Relaxed structures from a DFT study of a regular Al-Sn bond near the interface of amorphous Al2O3 on SnO(001)

They can include metastable forms and reference structures, such as a clean host or a free molecule. Learned potentials proposed many of the starting structures, and made any amorphous part.

A reaction's end (Al50FHO123Sn48), relaxed in HSE06+D3(BJ):
223
Lattice="10.7281 0 0 0 10.7281 0 0 0 28.4067" pbc="T T T"
Sn 6.997 2.411 1.545
Sn 7.105 7.812 1.547
Sn 4.377 5.086 1.606
Sn 9.882 5.165 1.606
Sn 9.73 10.485 1.589
Sn 1.661 2.443 1.668
Sn 4.25 10.415 1.82
Sn 1.788 7.825 1.951
O 8.412 3.794 2.609
O 8.29 1.119 2.731
O 5.818 6.407 2.692
O 8.517 6.481 2.737
O 5.602 1.038 2.758
O 0.247 1.137 2.79
O 5.727 3.723 2.78
O 3.036 3.751 2.844
O 5.718 9.079 2.773
O 0.352 9.198 2.841
O 8.4 9.169 2.778
O 2.916 1.085 2.882
O 0.376 3.809 2.883
O 3.146 6.44 2.898
O 0.475 6.508 2.922
O 3.03 9.113 3.134
Sn 7.132 5.098 3.821
Sn 4.368 2.435 3.946
Sn 9.652 2.474 3.875
Sn 9.716 7.834 3.943
Sn 7.042 10.483 3.886
Sn 1.749 5.074 4.023
Sn 4.526 7.717 4.002
Sn 1.581 10.557 4.044
Sn 1.663 2.473 6.346
Sn 7.023 2.454 6.314
Sn 4.427 5.089 6.338
Sn 9.795 5.195 6.322
Sn 1.743 7.836 6.344
Sn 7.116 7.821 6.327
Sn 4.344 10.461 6.333
Sn 9.705 10.554 6.337
O 8.408 3.842 7.385
O 5.807 6.433 7.447
O 0.363 9.218 7.432
O 2.972 1.088 7.45
O 5.652 1.067 7.452
O 0.281 1.18 7.495
O 8.332 1.163 7.495
O 5.73 3.749 7.533
O 3.043 3.769 7.481
O 0.362 3.86 7.503
O 3.12 6.449 7.456
O 0.438 6.539 7.501
O 8.491 6.522 7.491
O 3.049 9.132 7.543
O 5.73 9.12 7.456
O 8.407 9.205 7.496
Sn 4.349 2.411 8.607
Sn 9.698 2.523 8.586
Sn 7.114 5.134 8.588
Sn 1.746 5.157 8.607
Sn 4.434 7.779 8.594
Sn 9.79 7.877 8.605
Sn 1.666 10.52 8.607
Sn 7.024 10.507 8.598
Sn 9.714 10.699 10.939
Sn 1.66 2.469 10.994
Sn 6.99 2.484 11.021
Sn 4.471 5.066 10.979
Sn 9.767 5.164 10.994
Sn 7.053 7.823 10.954
Sn 1.851 7.871 10.96
Sn 4.337 10.461 11.031
O 3.169 6.44 12.043
O 0.385 9.31 12.002
O 2.943 1.067 12.119
O 8.301 1.189 12.143
O 3.062 3.732 12.085
O 8.382 3.906 12.081
O 5.845 6.404 12.089
O 5.753 9.103 12.139
O 8.431 9.26 12.05
O 5.629 1.058 12.165
O 0.271 1.235 12.18
O 0.352 3.914 12.167
O 8.513 6.619 12.177
O 0.485 6.683 12.154
O 5.718 3.74 12.28
O 3.059 9.116 12.273
Sn 9.823 7.974 12.937
Sn 1.815 5.145 13.244
Sn 4.315 2.409 13.344
Sn 9.691 2.555 13.34
Sn 7.089 5.142 13.348
Sn 4.449 7.745 13.323
Sn 1.655 10.549 13.325
Sn 7.038 10.518 13.278
F 9.935 6.224 14.506
H 9.79 8.683 14.48
O 10.659 4.006 15.912
Al 10.517 5.948 16.077
O 1.62 5.735 16.317
O 3.113 8.359 16.576
O 0.168 7.677 16.79
Al 1.471 4.051 16.86
O 9.061 5.523 17.123
Al 1.948 7.249 17.114
O 2.715 2.987 17.185
Al 9.665 3.872 17.359
O 8.977 10.289 17.45
O 0.634 1.184 17.484
Al 3.937 9.314 17.731
O 8.717 2.481 17.761
O 5.88 3.571 17.834
Al 9.95 8.79 17.771
O 3.461 0.229 18.047
Al 9.774 1.031 18.044
Al 2.27 1.527 17.97
O 8.387 8.057 18.096
O 5.738 8.948 18.097
Al 7.421 9.745 18.324
O 0.388 4.206 18.352
Al 7.041 2.522 18.533
Al 8.446 6.371 18.536
O 4.446 6.251 18.63
O 6.793 0.776 18.838
O 1.805 6.673 18.826
O 6.837 6.182 19.048
Al 5.623 7.456 19.109
Al 5.818 4.696 19.16
O 3.171 8.86 19.27
O 0.064 8.98 19.334
Al 0.587 5.497 19.582
O 9.665 0.769 19.762
O 2.305 1.506 19.826
O 9.55 5.782 19.764
O 7.18 3.652 19.939
Al 3.33 5.75 19.858
Al 3.111 10.56 19.96
Al 1.671 8.148 20.072
O 7.768 9.662 20.097
O 2.001 4.612 20.38
Al 6.509 0.344 20.597
O 4.663 4.728 20.578
Al 9.639 9.66 20.591
O 4.652 0.167 20.785
O 5.773 7.968 20.828
Al 2.18 2.885 20.936
O 0.635 6.874 20.946
Al 10.065 1.596 21.216
O 3.085 6.943 21.191
O 1.966 9.579 21.206
O 6.335 1.873 21.542
Al 9.501 6.284 21.524
O 9.034 8.063 21.469
Al 7.317 8.591 21.648
O 0.641 2.656 21.69
Al 7.328 3.467 21.704
O 3.638 2.761 21.935
O 8.925 2.728 21.954
O 7.954 5.395 22.039
Al 4.555 7.515 22.047
O 10.165 10.712 21.978
Al 4.71 1.397 22.072
Al 1.583 6.019 22.229
O 6.947 10.268 22.216
Al 4.415 4.431 22.366
O 10.67 5.179 22.485
O 5.064 6.079 22.865
Al 2.179 9.068 22.861
Al 10.184 3.502 23.032
O 6.092 3.906 23.123
O 2.718 4.888 23.06
O 3.943 8.823 23.07
O 6.959 7.834 23.201
Al 6.802 5.944 23.254
O 1.589 7.442 23.372
Al 7.462 0.229 23.712
Al 10.591 0.187 23.696
O 4.491 0.694 23.661
O 1.462 10.223 23.94
O 10.594 1.923 24.022
O 9.013 10.303 24.223
O 7.374 1.878 24.251
Al 4.752 9.598 24.448
O 9.203 4.005 24.458
Al 5.945 2.955 24.788
O 4.089 3.29 24.774
Al 2.752 4.444 24.786
O 6.494 10.01 24.913
O 7.208 6.238 24.951
Al 6.995 8.049 24.998
Al 1.548 7.054 25.08
Al 3.821 1.444 25.187
O 1.161 3.927 25.346
O 5.207 8.03 25.362
Al 8.466 2.607 25.539
O 2.985 6.053 25.575
O 0.031 6.336 25.579
Al 0.573 2.175 25.665
O 3.692 10.251 25.713
O 2.174 1.46 25.76
Al 10.173 4.643 25.807
O 1.536 8.534 25.916
Al 1.768 10.356 25.869
O 0.033 0.198 25.995
O 5.375 1.645 25.998
O 7.054 3.645 26.01
Al 9.159 10.206 26.001
O 8.526 8.473 26.09
Al 7.137 5.331 26.447
Al 4.403 6.869 26.449
Al 6.401 0.339 26.503
O 8.1 0.785 26.543
O 9.933 2.932 26.561
Al 9.654 7.184 26.74
O 8.84 5.603 26.948
O 5.652 5.89 27.132
Al 3.945 9.676 27.469
O 3.511 7.923 27.579
Al 1.637 8.401 27.719
O 2.186 10.113 27.717
O 5.623 10.091 27.662
O 10.69 7.874 27.936
